Computed values

Compound & Functional & Remark & Log10 of the high-pressure rate constant in s⁻¹ (200 °C) & Log10 of the high-pressure rate constant in s⁻¹ (300 °C) & Log10 of the high-pressure rate constant in s⁻¹ (400 °C) \\
\hline
gas-phase reaction ZnH(iPr) → ZnH2 + propene & transition-state theory on r²SCAN-D4//PBE0-D3(BJ) & not checked against measurements & -5.2 & -2.0 & 0.3 \\
gas-phase reaction GeH3Ph → GeH2 + C6H6 & transition-state theory on ωB97M-V//PBE0-D3(BJ) & not checked against measurements & -13.7 & -9.0 & -5.6 \\
the gas-phase reaction TeH(iPr) → Te + C3H8 & transition-state theory on ωB97M-V//PBE0-D3(BJ) & not checked against measurements; the products need a change of spin & -4.6 & -1.5 & 0.6 \\
the gas-phase reaction Se(OtBu)2 → Se(OH)(OtBu) + Me2C=CH2 & transition-state theory on CCSD(T)//PBE0-D3(BJ) & not checked against measurements & -10.8 & -6.4 & -3.3 \\
gas-phase reaction Ca(NEt2)2 → CaH(NEt2) + EtN=CHMe & transition-state theory on ωB97M-V//PBE0-D3(BJ) & not checked against measurements; the saddle lies below the separated products & 3.3 & 5.5 & 6.7 \\
the gas-phase reaction Ge(OtBu)2 → Ge(OH)(OtBu) + Me2C=CH2 & transition-state theory on r²SCAN-D4//PBE0-D3(BJ) & not checked against measurements & -9.5 & -5.4 & -2.5 \\
gas-phase reaction GeMe3(OMe) → GeHMe3 + HCHO & transition-state theory on PBE0-D3(BJ) & not checked against measurements & -15.8 & -10.8 & -7.2 \\
gas-phase reaction WHCl4 → WCl3 + HCl & transition-state theory on r²SCAN-D4//PBE0-D3(BJ) & not checked against measurements; the products need a change of spin & -7.0 & -3.3 & -0.7 \\